Calculated properties

## Mo3Si (Pm-3n), dissolved Na, Δμ_i ≤ 0 and vacancy E_f ≥ 0 as the only bounds on the rich limits, no limits from other compounds
DFT-r2SCAN results
remark: this method missed its lab check
equilibrium E_a for Mo-vacancy-assisted diffusion from the ground-state site, Mo-rich: 4.76 eV
equilibrium activation energy for diffusion by the Mo vacancy mechanism, relative to its most stable site (Si-rich limit): 4.32 eV